Simulation summary

At the MACE-MPA-0 (machine-learned potential) level, tetragonal Sr₂ScTaO₆ [P4/mmm, tetragonal] shows an elastic constant C44 of 69.90 GPa, a Poisson's ratio (Hill average) of 0.258, a longitudinal speed of sound in a polycrystal of 6.705 km/s, a transverse speed of sound in a polycrystal of 3.830 km/s and an elastic Debye temperature of 529.3 K. According to PET-MAD-S 1.6 (machine-learned potential), rhombohedral TiNbCAl [R3m, rhombohedral] has an elastic constant C44 of 94.39 GPa, a Poisson's ratio (Hill average) of 0.230, a longitudinal speed of sound in a polycrystal of 7.408 km/s, a transverse speed of sound in a polycrystal of 4.385 km/s and an elastic Debye temperature of 596.8 K.